First-principles data

[r2SCAN] 2H-SiGe: longitudinal wave speed c_L in a polycrystal = 6.562 km/s, transverse elastic wave velocity in the polycrystal = 4.033 km/s, Θ_D (elastic) = 478.1 K